Calculated properties

HfWSe<sub>4</sub> (P2/m), +2.25% biaxial strain in the (001) plane, other dimensions held by r²SCAN+rVV10 → electronic DOS in a window of about ±0.2 eV centered on the Fermi energy 0.576 states/eV per atom, E<sub>strained</sub> − E<sub>unstrained</sub> 10.81 meV atom⁻¹, mean biaxial stress (tension positive) 3.227 GPa
YPt2Ge2 (P4/nmm), at 6 GPa by WC → electronic DOS in a window of about ±0.2 eV centered on the Fermi energy 0.483 states/eV per atom